Crystal  Symmetry  Case  Theory  Remark  Result  experiment
Mo₃NbTa₄  No. 47  neutral O interstitial, 32-site supercell, all Δμ = 0 relative to the elemental phases  TM  doubtful: it includes the strain energy of another functional's geometry  defect formation enthalpy ΔHf -2.62 eV  -
Fe₂GaMnNi₄  No. 38  -  GGA-PBEsol  doubtful  mass density 8.735 g/cc  -
HfPdAgAl  F-43m  -  MS-PBEl  -  formation enthalpy -0.56 eV atom⁻¹  -
Ba2Mg6Ge3  P31m  neutral Ba vacancy, 33-atom cell  optB86b-vdW  -  DOS near EF (about ±0.4 eV) 0.387 states/eV per atom  -
AuCo₃Sb₁₂  No. 148  neutral Sb-site vacancy (next to 1 Au, 1 Co and 2 Sb), supercell of 32 atoms  r2SCAN+rVV10  -  DOS near EF (about ±0.4 eV) 0.351 states/eV per atom  -
La₂OSn(100) surface  No. 129  slab thickness = 9.4 Å  r²SCAN  -  mean nearest-neighbor separation 2.601 angstrom; slab thickness between the outermost nuclei 7.359 angstrom; min. internuclear distance 2.265 angstrom  -
La2Au3Zn6  P31m  neutral Au-on-La antisite, 33-atom cell, from the pure elements  GGA-PBEsol  doubtful  defect formation enthalpy ΔHf 2.25 eV  -
Al₂As₃B  -  (010) slab, thickness: approx. 11 Å, indexing: ordered cell  r2SCAN+D3(BJ)  -  computed lowest direct bandgap 1.090 eV  -
InPt₂U₂  No. 127  -  r²SCAN  not the ground state  net spin moment 0.90 μB per atom  -
AuCu₂Pd₂  -  (001) slab, ~9 Å slab cut parallel to {110} of the tetragonal parent structure, with Ni occupying the outermost Pd sites  HSEsol  -  computed energy band gap 0.00 eV  -
Sn5STe4  C2/m  neutral Sn vacancy (site 2 of 3), 30-atom cell, from the pure elements  SevenNet-0 (machine-learned potential)  -  defect formation enthalpy ΔHf 0.36 eV  -
Hf₃N  No. 167  -  WC  -  DOS near EF (about ±0.2 eV) 0.699 states/eV per atom  -
CGe₂La₂Ru₂  No. 12  S-for-C substitution, 1 in every 4 substituted  r²SCAN  -  substitutional energy -1.57 eV  -
O₂PbZr₂  No. 139  -  MACE-MPA-0 (machine-learned potential)  -  G_Hill 31.48 GPa; Hill Young's modulus EH 85.48 GPa; stiffness matrix element C11 169.1 GPa; stiffness matrix element C12 100.9 GPa; stiffness matrix element C13 81.54 GPa; stiffness matrix element C33 96.92 GPa  -
V2Ru  Cmcm  (001) surface, 4.2 Å film  r²SCAN  -  DOS near EF (about ±0.2 eV) 1.143 states/eV per atom  -
BiInS  No. 12  free-standing 2D crystal, 5L  PET-OMat-S+D3(BJ) (machine-learned potential)  -  cleavage energy Ecl 0.41 J m-2  -
Mo₂Ti₃  No. 166  -  HSE  doubtful: it includes the strain energy of another functional's geometry  formation enthalpy -0.09 eV atom⁻¹  -
N₆Sr  No. 70  S-for-N substitution (3-fold site), 1 in every 36 substituted  r2SCAN+D4  -  net spin magnetisation per cell 1 μB; maximum site-projected spin moment 0.160 μB  -
PdRh₂(100) surface  No. 139  slab thickness = 8.1 Å  HSE  -  computed energy band gap 0.00 eV  -
AgCo₂Ru(112̄0) surface  No. 156  slab thickness = 7.9 Å  rev-vdW-DF2  doubtful: it includes the strain energy of another functional's geometry  surface energy per unit area 2.12 J m-2  -
AlAs₄In₄P  No. 8  neutral As-site vacancy (site 4 of 4), 30-site supercell, all Δμ = 0 relative to the elemental phases  DFT-LDA  doubtful: it includes the strain energy of another functional's geometry  defect formation enthalpy ΔHf 2.84 eV  -
Au₄SrZn₆  No. 187  neutral Zn-site vacancy (11-fold site), 33-site supercell, all Δμ = 0 relative to the elemental phases  GGA-PBEsol  -  defect formation enthalpy ΔHf 0.94 eV  -
HfSe₃TeTi  No. 11  In-for-Ti substitution, 1 in every 4 substituted  PET-OMAD-S (machine-learned potential)  doubtful: it includes the strain energy of another functional's geometry  substitutional energy 2.61 eV  -
AuNiPdTa  No. 22  -  HSE12s  -  computed energy band gap 0.00 eV  -
BaO₈Sn₂Sr₃  No. 38  -  r2SCAN-L  doubtful  hole effective mass (harmonic mean over directions) 1.508 mₑ  -
beta-Al2TiO5  Cmcm  Zn substituting for Ti, 1 in 6  vdW-DF2  doubtful: the moment doesn't fit the electron count, so bands are partly filled on this k-mesh  net spin magnetisation per cell 0.888 μB; maximum site-projected spin moment 0.142 μB  -
Ag₂AsMn₂S₆  No. 12  -  PET-OMat-S (machine-learned potential)  not the ground state  wavenumber of the lowest-lying optical phonon at the Brillouin zone centre (negative if imaginary) 25.75 1/cm  -
La₄O₁₂Zr₃  No. 148  neutral La antisite on the Zr site (site 2 of 2), 38-site supercell, all Δμ = 0 relative to the elemental phases  r²SCAN  -  defect formation enthalpy ΔHf 3.99 eV  -
BaO₃Sn(112̄0) surface  No. 148  slab thickness = 5.7 Å  HSE  -  CBM depth below vacuum 2.27 eV  BaO3Sn (Pm-3m): electron affinity = 3.91 eV
alpha-PbO2-type GeO₂  -  Co-for-Ge substitution, 1 in every 8 substituted  WC  -  computed HOMO-LUMO gap 0.080 eV  -
GaMoRh₆  No. 123  -  vdW-DF-cx  doubtful: it includes the strain energy of another functional's geometry  formation enthalpy -0.32 eV atom⁻¹  -
Y6As5Bi  C2/m  -  GGA-PBEsol  -  Debye temperature ΘD from the average sound velocity 316.5 K  -